DFT results

formula & symmetry & system & functional & calculated direct band gap [eV] \\
\hline
RbMgTlF$_4$ & I4mm & - & PBE0+SOC & 5.790 \\
BSiPN$_4$ & R3 & +1.5% biaxial strain in the (10-10) plane & PBEsol+D3 & 4.279 \\
CsKH2S2 & Pm & - & r2SCAN+SOC & 3.493 \\
CdSnSiO$_5$ & C2/c & -1.6% uniaxial strain along [001] & HSEsol & 4.151 \\